Calculated properties

When InGa3P4 [P-4m2] is calculated with SCAN, the computed energy band gap is 1.66 eV.